Computed values

| Compound | System | Method | Remark | Result |
|---|---|---|---|---|
| Zn_4 cluster on monolayer WSe2 | lowest-lying isomer found, unreacted with the support | rev-vdW-DF2 | the same calculation in r2SCAN+rVV10 missed its lab check | energy per atom to break the cluster up completely into isolated adatoms on the surface 0.15 eV; energy required to detach a single atom from the cluster onto the bare surface as an isolated adatom 0.23 eV; energy per atom relative to the bulk metal 0.81 eV; Eb/n relative to isolated gas-phase atoms (positive = bound) 0.30 eV; energy required to break up into separate 2- and 2-atom clusters on the surface 0.43 eV |
| 5-atom Rh cluster on clean beta-phase Mo2N(001) | lowest-lying isomer found, unreacted with the support | RPBE | the same calculation in r2SCAN+rVV10 missed its lab check | energy per atom to break the cluster up completely into isolated adatoms on the surface -0.03 eV; energy required to detach a single atom from the cluster onto the bare surface as an isolated adatom 0.23 eV; energy per atom relative to the bulk metal 0.42 eV; Eb/n relative to isolated gas-phase atoms (positive = bound) 4.57 eV |
| Ir_4 cluster on the clean GaN(10-10) surface | lowest-lying isomer found, unreacted with the support | GGA-PBEsol | the same calculation in r2SCAN+rVV10 missed its lab check; a larger cell may hold a lower, longer shape; the flat form isn't level | energy per atom to break the cluster up completely into isolated adatoms on the surface 1.68 eV; energy required to detach a single atom from the cluster onto the bare surface as an isolated adatom 1.90 eV; energy per atom relative to the bulk metal 2.49 eV; Eb/n relative to isolated gas-phase atoms (positive = bound) 5.88 eV; energy required to break up into separate 2- and 2-atom clusters on the surface 1.98 eV |
| Au6/Ir(111) | lowest-lying isomer found, unreacted with the support | RPBE | the same calculation in r2SCAN+rVV10 missed its lab check; a larger cell may hold a lower, longer shape | energy per atom to break the cluster up completely into isolated adatoms on the surface 0.09 eV; energy required to detach a single atom from the cluster onto the bare surface as an isolated adatom 0.17 eV; energy per atom relative to the bulk metal -0.04 eV; Eb/n relative to isolated gas-phase atoms (positive = bound) 2.50 eV; energy required to break up into separate 4- and 2-atom clusters on the surface 0.26 eV; energy required to break up into separate 3- and 3-atom clusters on the surface 0.19 eV |
| Bi5/Ti(0001) | lowest-lying isomer found, unreacted with the support | r²SCAN+rVV10 | this method missed its lab check; the slab's magnetism may be an artefact | energy per atom to break the cluster up completely into isolated adatoms on the surface 0.00 eV; energy required to detach a single atom from the cluster onto the bare surface as an isolated adatom -0.10 eV; Eb/n relative to isolated gas-phase atoms (positive = bound) 4.08 eV |
| Ta_6/α-cristobalite SiO2(101) with 4.9 single Si–OH groups per nm² | lowest-lying isomer found, unreacted with the support | HSE06+D3(BJ)//r²SCAN+rVV10 | the same calculation in r2SCAN+rVV10 missed its lab check; may include a change of the surface itself; rests on an intact structure that is metastable against reacting with the surface | energy per atom to break the cluster up completely into isolated adatoms on the surface 3.83 eV; Eb/n relative to isolated gas-phase atoms (positive = bound) 4.98 eV; energy required to break up into separate 4- and 2-atom clusters on the surface 6.52 eV |
| Al_2 cluster on the clean ZrN(100) surface | lowest-lying isomer found, unreacted with the support | RPBE | the same calculation in r2SCAN+rVV10 missed its lab check | energy per atom to break the cluster up completely into isolated adatoms on the surface 0.25 eV; energy required to detach a single atom from the cluster onto the bare surface as an isolated adatom 0.49 eV; energy per atom relative to the bulk metal 0.22 eV; Eb/n relative to isolated gas-phase atoms (positive = bound) 2.94 eV |
| Pd_2 cluster on the clean TiN(100) surface | lowest-lying isomer found, unreacted with the support | r²SCAN+rVV10 | this method missed its lab check; the program warned about an electronic state | energy per atom to break the cluster up completely into isolated adatoms on the surface 0.32 eV; energy required to detach a single atom from the cluster onto the bare surface as an isolated adatom 0.65 eV |
| 6-atom copper cluster supported on hydroxylated α-Al2O3(0001) bearing 15.3 bridging OH per square nanometre | lowest-lying isomer found, unreacted with the support | HSE06+D3(BJ)//r²SCAN+rVV10 | the same calculation in r2SCAN+rVV10 missed its lab check | energy per atom to break the cluster up completely into isolated adatoms on the surface 1.31 eV; Eb/n relative to isolated gas-phase atoms (positive = bound) 2.12 eV; energy required to break up into separate 4- and 2-atom clusters on the surface 1.82 eV |
| Au6/Ta(110) | lowest-lying isomer found, unreacted with the support | GGA-PBEsol | the same calculation in r2SCAN+rVV10 missed its lab check | energy per atom to break the cluster up completely into isolated adatoms on the surface 0.02 eV; energy required to detach a single atom from the cluster onto the bare surface as an isolated adatom 0.02 eV; energy per atom relative to the bulk metal -0.87 eV; Eb/n relative to isolated gas-phase atoms (positive = bound) 4.60 eV; energy required to break up into separate 4- and 2-atom clusters on the surface 0.10 eV; energy required to break up into separate 3- and 3-atom clusters on the surface 0.12 eV |
| 3-atom Sb cluster on bare NiSi(010), in the setting Pnma, whose b is the shortest axis | most stable isomer identified, with any surface reaction | RPBE | the same calculation in r2SCAN+rVV10 missed its lab check; may include a change of the surface itself; it reacts with the surface, and a lower structure may well be missing; the thin slab distorts; the surface is metastable, as it has a lower form | energy per atom to break the cluster up completely into isolated adatoms on the surface -0.12 eV |
| Ti2 on θ-TaN(0001) terminated by a full NH layer in place of the next N | most stable isomer identified, with any surface reaction | GGA-PBEsol | the same calculation in r2SCAN+rVV10 missed its lab check; it reacts with the surface, and a lower structure may well be missing; an idealized termination | energy per atom to break the cluster up completely into isolated adatoms on the surface -0.13 eV; energy per atom relative to the bulk metal -1.20 eV; Eb/n relative to isolated gas-phase atoms (positive = bound) 7.02 eV |
| a 6-atom Ti cluster on a free monolayer of MoS2, with one top S in 16 missing | lowest form found, unreacted with the surface | r²SCAN+rVV10 | this method missed its lab check; each separated part has a vacancy of its own; rests on an intact structure that is metastable against reacting with the surface; the flat form isn't level | energy per atom to break the cluster up completely into isolated adatoms on the surface -1.32 eV; energy required to detach a single atom from the cluster onto the bare surface as an isolated adatom -1.35 eV; energy required to break up into separate 4- and 2-atom clusters on the surface -0.66 eV; energy required to break up into separate 3- and 3-atom clusters on the surface -0.16 eV |
| Cu(100)-supported Cu3 cluster | lowest-lying isomer found, unreacted with the support | GGA-PBEsol | the same calculation in r2SCAN+rVV10 missed its lab check | energy per atom to break the cluster up completely into isolated adatoms on the surface 0.27 eV; energy required to detach a single atom from the cluster onto the bare surface as an isolated adatom 0.44 eV; energy per atom relative to the bulk metal 0.44 eV; Eb/n relative to isolated gas-phase atoms (positive = bound) 3.63 eV |
| a 5-atom Mo cluster on bare NiAl(110) | lowest form found, unreacted with the surface | r²SCAN+rVV10 | this method missed its lab check | energy per atom to break the cluster up completely into isolated adatoms on the surface 1.36 eV; energy required to detach a single atom from the cluster onto the bare surface as an isolated adatom 0.89 eV; energy per atom relative to the bulk metal 1.80 eV; Eb/n relative to isolated gas-phase atoms (positive = bound) 4.19 eV |
| a 6-atom Bi cluster on Si(100)-(2×1), with one H on each dimer atom | lowest form found, unreacted with the surface | HSE06+D3(BJ)//r²SCAN+rVV10 | the same calculation in r2SCAN+rVV10 missed its lab check; rests on an intact structure that is metastable against reacting with the surface | energy per atom to break the cluster up completely into isolated adatoms on the surface 1.85 eV |
| W_3 cluster on monolayer WS2 | lowest-lying isomer found, unreacted with the support | rev-vdW-DF2 | the same calculation in r2SCAN+rVV10 missed its lab check; rests on an intact structure that is metastable against reacting with the surface | energy per atom to break the cluster up completely into isolated adatoms on the surface 2.78 eV; energy per atom relative to the bulk metal 4.32 eV; Eb/n relative to isolated gas-phase atoms (positive = bound) 4.42 eV |
| Cu_6 cluster on monolayer MoSe2 | lowest-lying isomer found, unreacted with the support | GGA-PBEsol | the same calculation in r2SCAN+rVV10 missed its lab check | energy per atom to break the cluster up completely into isolated adatoms on the surface 1.01 eV; energy required to detach a single atom from the cluster onto the bare surface as an isolated adatom 1.96 eV; energy per atom relative to the bulk metal 1.44 eV; Eb/n relative to isolated gas-phase atoms (positive = bound) 2.64 eV; energy required to break up into separate 4- and 2-atom clusters on the surface 2.55 eV; energy required to break up into separate 3- and 3-atom clusters on the surface 2.68 eV |
| Fe2/W(110) | lowest-lying isomer found, unreacted with the support | r²SCAN+rVV10 | this method missed its lab check | energy per atom to break the cluster up completely into isolated adatoms on the surface 0.10 eV; energy required to detach a single atom from the cluster onto the bare surface as an isolated adatom 0.21 eV; energy per atom relative to the bulk metal 0.27 eV; Eb/n relative to isolated gas-phase atoms (positive = bound) 4.61 eV |
| Ir_3 on one layer of hexagonal BN (h-BN) | lowest-lying isomer found, unreacted with the support | r²SCAN+rVV10 | this method missed its lab check | energy per atom to break the cluster up completely into isolated adatoms on the surface 2.30 eV; energy required to detach a single atom from the cluster onto the bare surface as an isolated adatom 3.68 eV; energy per atom relative to the bulk metal 4.22 eV; Eb/n relative to isolated gas-phase atoms (positive = bound) 3.36 eV |
| tungsten cluster (n = 3) on a bare monoclinic-phase HfO2(-111) substrate | lowest-lying isomer found, unreacted with the support | GGA-PBEsol | the same calculation in r2SCAN+rVV10 missed its lab check; rests on an intact structure that is metastable against reacting with the surface; the flat form isn't level | energy per atom to break the cluster up completely into isolated adatoms on the surface 2.59 eV; energy required to detach a single atom from the cluster onto the bare surface as an isolated adatom 3.96 eV; energy per atom relative to the bulk metal 3.74 eV; Eb/n relative to isolated gas-phase atoms (positive = bound) 5.40 eV |
| Pt_6 cluster on the clean AlN(10-10) surface | lowest-lying isomer found, unreacted with the support | rev-vdW-DF2 | the same calculation in r2SCAN+rVV10 missed its lab check; a larger cell may hold a lower, longer shape | energy per atom to break the cluster up completely into isolated adatoms on the surface 0.83 eV; energy required to detach a single atom from the cluster onto the bare surface as an isolated adatom 1.30 eV; energy per atom relative to the bulk metal 0.86 eV; energy required to break up into separate 4- and 2-atom clusters on the surface 1.99 eV; energy required to break up into separate 3- and 3-atom clusters on the surface 2.15 eV |
| Sn3/Co(0001) | lowest-lying isomer found, unreacted with the support | r²SCAN+rVV10 | this method missed its lab check | energy per atom to break the cluster up completely into isolated adatoms on the surface 0.08 eV; energy required to detach a single atom from the cluster onto the bare surface as an isolated adatom 0.17 eV; Eb/n relative to isolated gas-phase atoms (positive = bound) 4.31 eV |
| a 3-atom Rh cluster on Si0.5Ge0.5(100)-(2×1), with one H on each dimer atom | lowest form found, including any reaction with the surface | rev-vdW-DF2 | the same calculation in r2SCAN+rVV10 missed its lab check; an atom lies within the surface; it reacts with the surface, and a lower structure may well be missing | energy per atom to break the cluster up completely into isolated adatoms on the surface 0.19 eV; energy per atom relative to the bulk metal 0.84 eV; Eb/n relative to isolated gas-phase atoms (positive = bound) 5.27 eV |
| a 6-atom Ru cluster on Mo(110) | lowest form found, unreacted with the surface | GGA-PBEsol | the same calculation in r2SCAN+rVV10 missed its lab check | energy per atom to break the cluster up completely into isolated adatoms on the surface 0.12 eV; energy required to detach a single atom from the cluster onto the bare surface as an isolated adatom 0.07 eV; energy per atom relative to the bulk metal 0.45 eV; Eb/n relative to isolated gas-phase atoms (positive = bound) 7.32 eV; energy required to break up into separate 4- and 2-atom clusters on the surface 0.19 eV; energy required to break up into separate 3- and 3-atom clusters on the surface 0.18 eV |
| a 3-atom Ir cluster on Rh(111) | lowest form found, unreacted with the surface | RPBE | the same calculation in r2SCAN+rVV10 missed its lab check | energy per atom to break the cluster up completely into isolated adatoms on the surface 0.72 eV; energy required to detach a single atom from the cluster onto the bare surface as an isolated adatom 1.30 eV; energy per atom relative to the bulk metal 1.37 eV; Eb/n relative to isolated gas-phase atoms (positive = bound) 5.16 eV |
| a 4-atom Ta cluster on bare TaC(100) | lowest form found, unreacted with the surface | GGA-PBEsol | the same calculation in r2SCAN+rVV10 missed its lab check | energy per atom to break the cluster up completely into isolated adatoms on the surface 1.88 eV; energy per atom relative to the bulk metal 1.27 eV; Eb/n relative to isolated gas-phase atoms (positive = bound) 7.66 eV; energy required to break up into separate 2- and 2-atom clusters on the surface 3.17 eV |
| a 6-atom Ru cluster on bare IrO2(110) | lowest form found, unreacted with the surface | RPBE | the same calculation in r2SCAN+rVV10 missed its lab check; may include a change of the surface itself; the thin slab distorts | energy per atom to break the cluster up completely into isolated adatoms on the surface 1.43 eV; energy required to detach a single atom from the cluster onto the bare surface as an isolated adatom 2.07 eV |
| 3-atom Pt cluster on clean beta-phase Si3N4(0001) | lowest-lying isomer found, unreacted with the support | GGA-PBEsol | the same calculation in r2SCAN+rVV10 missed its lab check; a much lower form may have been missed; the surface is metastable, as it has a lower form | energy per atom to break the cluster up completely into isolated adatoms on the surface 0.05 eV; energy required to detach a single atom from the cluster onto the bare surface as an isolated adatom -0.02 eV; energy per atom relative to the bulk metal 0.27 eV |
| a 3-atom Au cluster on 4H-SiC(0001), with one H on each top Si atom | lowest form found, including any reaction with the surface | GGA-PBEsol | the same calculation in r2SCAN+rVV10 missed its lab check; it reacts with the surface, and a lower structure may well be missing | energy per atom to break the cluster up completely into isolated adatoms on the surface 1.05 eV; energy per atom relative to the bulk metal 1.38 eV; Eb/n relative to isolated gas-phase atoms (positive = bound) 2.35 eV |
| Mo_5 cluster on monolayer MoTe2 | lowest-lying isomer found, unreacted with the support | r²SCAN+rVV10 | this method missed its lab check; an atom lies within the surface; includes the cost of raising sunken adatoms to the surface | energy per atom to break the cluster up completely into isolated adatoms on the surface -0.21 eV |
| a 6-atom Mo cluster on bare rutile TiO2(110) | lowest form found, unreacted with the surface | r²SCAN+rVV10 | this method missed its lab check; depends on the slab's thickness | energy per atom to break the cluster up completely into isolated adatoms on the surface 1.58 eV; energy per atom relative to the bulk metal 1.98 eV; Eb/n relative to isolated gas-phase atoms (positive = bound) 4.01 eV; energy required to break up into separate 4- and 2-atom clusters on the surface 2.45 eV; energy required to break up into separate 3- and 3-atom clusters on the surface 3.52 eV |